Ti<sub>3</sub>Ge<sub>2</sub> [P4/mbm, no. 127] | r2SCAN | formation enthalpy -0.70 eV per atom
KGeSiH [P3m1] | r2SCAN | formation enthalpy -0.16 eV per atom
BiGaSe3 [Cm] | r2SCAN+rVV10 | formation enthalpy -0.54 eV per atom
Li<sub>2</sub>PbMgS<sub>4</sub> [Pmn2<sub>1</sub>, no. 31] | r2SCAN | formation enthalpy -1.07 eV per atom